First-principles data

According to transition-state theory on rev-vdW-DF2//r²SCAN+rVV10, the reaction ZrCp(NMe2)3 → Zr(C5H5)(NMe2)2* + NMe2* (ZrCp(NMe2)3 = (cyclopentadienyl)tris(dimethylamido)zirconium) at a full inhibitor layer of aniline (bound by aniline → C6H6N* + ½ H2; 4.5 per nm²), less one molecule per cell, on TiN (100), bare (1.78 nm² cell, gas at 10 Pa) (remark: not checked against measurements; with estimated vibrations) has a log10 of the net rate per site in s⁻¹, ignoring competing reactions (150 °C) of -23.4, a log10 of the net rate per site in s⁻¹, ignoring competing reactions (250 °C) of -20.3 and a log10 of the net rate per site in s⁻¹, ignoring competing reactions (350 °C) of -18.1.
According to transition-state theory on optB88-vdW//r²SCAN+rVV10, the reaction MoO2Cl2 → MoO2Cl* + Cl* on a-HfO2 with 6.7 F/nm² (1.19 nm² cell, gas at 10 Pa) (remark: r2SCAN+rVV10 missed its lab check on sticking probabilities; includes a rearrangement of the surface; one patch of a glass that a learned potential made; the product can fall back, so it assumes a further step that takes 1 s; the slab has a lower form; with estimated vibrations) has a log10 of the net rate per site in s⁻¹, ignoring competing reactions (150 °C) of -2.3, a log10 of the net rate per site in s⁻¹, ignoring competing reactions (250 °C) of -1.7, a log10 of the net rate per site in s⁻¹, ignoring competing reactions (350 °C) of -2.9 and a log10 of the net rate per site in s⁻¹, ignoring competing reactions (450 °C) of -4.3.
According to transition-state theory on optB88-vdW//r²SCAN+rVV10, the reaction Ru(tmm)(CO)3 → Ru(tmm)(CO)2* + CO* (Ru(tmm)(CO)3 = tricarbonyl(trimethylenemethane)ruthenium) at a full inhibitor layer of 1-octanethiol (bound by OctSH → C8H17S* + ½ H2; 5.7 per nm²), less one molecule per cell, on Ru (0001), bare (1.57 nm² cell, gas at 10 Pa) (remark: not checked against measurements; from a constrained structure, not a true saddle; the inhibitors move aside, over an unknown barrier; the reference layer relaxed to a lower form; the top may be a constrained point on the way into the layer; with estimated vibrations) has a log10 of the net rate per site in s⁻¹, ignoring competing reactions (150 °C) of -11.5, a log10 of the net rate per site in s⁻¹, ignoring competing reactions (250 °C) of -9.7 and a log10 of the net rate per site in s⁻¹, ignoring competing reactions (350 °C) of -8.4.
At the transition-state theory on r²SCAN+rVV10 level, the reaction [C4H7O2]* + HfCp(NMe2)3 → NMe2* + [C4H7O2]Hf(C5H5)(NMe2)2* (HfCp(NMe2)3 = (cyclopentadienyl)tris(dimethylamido)hafnium) at a full inhibitor layer of butanoic acid (bound by nPrCOOH → C4H7O2* + ½ H2; 6.1 per nm²) on Cu (111), bare (1.48 nm² cell, gas at 10 Pa) (remark: not checked against measurements; a surface atom is drawn up, over an unknown barrier; from a constrained structure, not a true saddle; the final products' energy is unknown; with estimated vibrations) shows a log10 of the net rate per site in s⁻¹, ignoring competing reactions (150 °C) of -66.8, a log10 of the net rate per site in s⁻¹, ignoring competing reactions (250 °C) of -54.5 and a log10 of the net rate per site in s⁻¹, ignoring competing reactions (350 °C) of -46.2.